## underdense amorphous InGaZnO4 of density 5.24 g/cm³, Zn atom (bonded to 4 O; 3.93 Å from the defect) at interstitial H (charge -1; as H on metal; nearest metals In at 1.7 Å, Ga at 3.1 Å, Ga at 3.5 Å, Zn at 3.7 Å and Ga at 3.7 Å)
LAK on r2SCAN geometries results
remark: such values missed their lab check; a learned potential made the glass; usually not the lowest form at this charge
C_Q (e²qQ/h) of ⁶⁷Zn: 28.1 MHz